First-principles data

ZrSeS in P21/m, monoclinic by r²SCAN+rVV10 -> hole density of states mass 2.5 m_e, effective density of valence states at 300 K 9.9e+19 per cm³, distance to the next valence band 0.00 eV